Computed values

At the transition-state theory on r²SCAN+rVV10 (no better than guessing on published processes) level, the initial uptake of tetraisopropoxohafnium with no inhibitor on clean Cu(111) surface versus an a-Al2O3 surface with 7.2 OH groups per nm² (precursor at 10 Pa) (remark: this method missed its lab check on sticking probabilities; first steps on ideal surfaces, not a film's selectivity; one patch of a glass that a learned potential made; the slab has a lower form; this approach missed its lab check on selectivity; uptake on Al2O3 may be too high; uptake on Cu(111) may be too high) shows a log10 of the ratio of the uptake rate on Cu(111) to that on Al2O3 at 350 °C of 0.0.